DFT results

We ran hybrid DFT (HSE06) on BaRbOF in P4/mmm and found that its computed band gap is 3.85 eV.

We ran DFT (r2SCAN) on SnAlLi$_2$ in P4/mmm and found that its width of the hyperbolic range of photon energy is 0.00 eV, its chroma C* is 8, its lightness L* is 85, its redness a* is 2, its yellowness b* is 8 and its least plasma energy over polarisations is 6.10 eV.

When boron monosulfide in P4$_2$/m is calculated with r2SCAN+rVV10, the volume is 13.0 Å³/atom.

We ran hybrid DFT (HSE06) on NbBr$_2$Cl$_3$ in C2/m and found that its computed least direct gap is 2.70 eV.

We ran DFT (r2SCAN) on CaCs$_4$F$_6$ in R$\bar{3}$c and found that its electronic permittivity is 2.24, its lowest optical vibration is 31 cm⁻¹ and its top vibration frequency is 374 cm⁻¹.

When silver aluminum telluride in P$\bar{4}$m2 (temperature: 300, carriers: holes, doping: 19) is calculated with DFT (r2SCAN), the mobility of holes at 300 K by AMSET along the second-best axis is 191 cm²/(V s), the share of polar phonons in the pure crystal's scattering of holes at 300 K is 94 %, the rate at which polar phonons scatter holes in the pure crystal at 300 K is 22.3 per ps, the mobility with 10¹⁹ holes per cm³ at 300 K by AMSET is 100 cm²/(V s), the conductivity with 10¹⁹ holes per cm³ at 300 K by AMSET is 160 S/cm and the holes' deformation potential is 2.3 eV.

We ran r2SCAN+rVV10 on NaCuS in Cmcm and found that its computed Kane energy of the transition across the least direct gap is 3.19 eV.

We ran DFT-PBEsol on AlNaSi$_3$ in I4mm (wavelength: 300, thickness: 10) and found that its yellowness b* is -3, its chroma C* is 9, its share of sunlight that a flat surface absorbs is 38 %, its transmittance of daylight through a film 10 nm thick is 41 %, its width of the hyperbolic range of photon energy is 0.63 eV and its contrast of the reflectance between polarisations at 300 nm is 13 points.

When Al$_3$GaNi$_3$Si$_2$ in I$\bar{4}$m2 (wavelength: 633, thickness: 10) is calculated with DFT-PBE, the yellowness b* is -21, the chroma C* is 21, the share of sunlight that a flat surface absorbs is 33 %, the share of daylight that a film 10 nm thick passes is 43 % and the width of the hyperbolic range of photon energy is 0.00 eV.

When Cu$_2$CaLiN$_2$ in P$\bar{4}$m2 is calculated with DFT (r2SCAN) (remark: the magnetic order is undecided), the net magnetic moment is 0.17 μB/atom.

When In$_2$Nb$_3$Li in P4/mmm is calculated with DFT (r2SCAN), the volume is 18.9 Å³/atom.

We ran r2SCAN+D4 on Bi$_2$YO$_3$Cl$_3$ in C2/m (remark: without LO-TO splitting) and found that its highest zone-center phonon frequency is 546 cm-1.

We ran hybrid DFT (HSE06) on HgTlI in P4/nmm and found that its formation energy is -0.39 eV/atom.

When K4TiOS3 in R3m is calculated with hybrid DFT (HSE06), the computed least direct gap is 3.83 eV, the density is 1.90 g/cm³ and the energy above competing phases is 91 meV/atom.

We ran HSE06 with spin-orbit coupling on HgNaAs in P4/nmm and found that its band gap by HSE06 with spin-orbit coupling is 0.00 eV and its inversion energy by HSE06 (negative if inverted) is -0.21 eV.

We ran DFT (r2SCAN) on cubic Laves phase Al$_2$Lu and found that its formation energy is -0.54 eV/atom.